Calculated properties

Crystal & Symmetry & Functional & Computed least direct gap [eV] \\
\hline
sodium tetrafluoroborate & P4/nmm, no. 129 & r2SCAN+rVV10 & 7.51 \\